DFT results

monoclinic MgGaVS3Se (Cm); r2SCAN meta-GGA; ΔE_f: -1.03 eV/atom
monoclinic Pb2Cd2Sn4Te7S (Cm); DFT-LDA (remark: doubtful: it includes the strain energy of another functional's geometry); ΔE_f: -0.31 eV/atom
monoclinic GeSeTe (P2_1/m); OFR2 (remark: doubtful: it includes the strain energy of another functional's geometry); ΔE_f: -0.10 eV/atom
tetragonal Ag7Cu3 (P4/mmm); PET-OMAD-S (machine-learned potential); ΔE_f: 0.03 eV/atom
monoclinic Pb3Sn3Te2Se4 (Cm); DFT (PBEsol); ΔE_f: -0.42 eV/atom
monoclinic LaYSiO5 (Pc); DFT (PBEsol); ΔE_f: -3.40 eV/atom
MgIn4Ga4 (I4/mmm); DFT (PBEsol); ΔE_f: 0.01 eV/atom
cubic Sc2Ir6B (Fm-3m); TM; ΔE_f: -0.72 eV/atom
hexagonal Ag3Cu (P6_3/mmc); SG4; ΔE_f: 0.08 eV/atom
cubic NbW3 (Fm-3m); r2SCAN meta-GGA; ΔE_f: -0.06 eV/atom
triclinic Sc4VFe3O12 (P-1); GAM (remark: doubtful: it includes the strain energy of another functional's geometry); ΔE_f: -2.08 eV/atom
monoclinic MoNiB2 (P2_1/m); mBEEF (remark: doubtful: it includes the strain energy of another functional's geometry); ΔE_f: -0.30 eV/atom
SrY4Se5 (R-3m); r2SCAN meta-GGA; ΔE_f: -2.09 eV/atom
orthorhombic LaYSc2O6 (Pmn2_1); MACE-MPA-0 (machine-learned potential); ΔE_f: -3.68 eV/atom
tetragonal Zn2PCl (I-42d); DFT (PBEsol); ΔE_f: -0.51 eV/atom
tetragonal indium(III) sulfide; DFT-LDA (remark: doubtful: it includes the strain energy of another functional's geometry); ΔE_f: -0.70 eV/atom [experiment: formation enthalpy -85 kcal/mol (298 K)]
monoclinic Rh5Cu (C2/m); vdW-DF3-opt2 (remark: doubtful: it includes the strain energy of another functional's geometry); ΔE_f: 0.06 eV/atom
tetragonal Cs2TeI4 (I4/mmm); DFT (PBEsol); ΔE_f: -1.13 eV/atom
orthorhombic CuAlSTe (Ama2); HSE06 hybrid DFT; ΔE_f: -0.63 eV/atom
WFeIr2 (I4/mmm); DFT (PBEsol); ΔE_f: -0.23 eV/atom
orthorhombic Co4V2SiGe3 (Amm2); r2SCAN+rVV10 (remark: doubtful: it includes the strain energy of another functional's geometry); ΔE_f: -0.03 eV/atom
rhombohedral Mg3Au2Ag2 (R-3m); r2SCAN meta-GGA; ΔE_f: -0.38 eV/atom
monoclinic YSc5SiSe3S2 (Cm); r2SCAN meta-GGA; ΔE_f: -1.82 eV/atom
Fr3Y2LuS6 (C2/m); DFT (PBEsol); ΔE_f: -1.84 eV/atom
tetragonal YGeS (P4/nmm); rMS-RPBEl (remark: doubtful: it includes the strain energy of another functional's geometry); ΔE_f: -1.36 eV/atom
Hf4Te7S (P3m1); PET-MAD-S 1.6 (machine-learned potential) (remark: doubtful: it includes the strain energy of another functional's geometry); ΔE_f: -1.10 eV/atom
Ag13In2 (P-1); r2SCAN meta-GGA; ΔE_f: -0.02 eV/atom
triclinic Al2SnIBr5 (P1); PET-OMAD-S+D3(BJ) (machine-learned potential); ΔE_f: -1.03 eV/atom
monoclinic BaSn5Te6 (C2/m); DFT (PBEsol); ΔE_f: -0.50 eV/atom
PtGaGe (F-43m); r2SCAN meta-GGA; ΔE_f: -0.49 eV/atom
monoclinic Ba3SrCa2Pd3Ag3 (C2); PET-OMat-S (machine-learned potential); ΔE_f: -0.43 eV/atom
MgZn2S3 (Cmc21); MACE-MPA-0 (machine-learned potential); ΔE_f: -1.01 eV/atom